Computed values

BaIrF6 in R-3 | r²SCAN | electron mass m* in the basal (ab) plane 10 m0 | electron effective mass along the c axis 7.4 m0
Co2V2O5(SeO3)2 in P21/m, no. 11 | r2SCAN+U | shear modulus 37.7 GPa | Young's modulus 94.3 GPa | ν 0.25 | ρ 4.14 g/cm³ | modulus of hydrostatic compression 59.9 GPa | A_U 0.50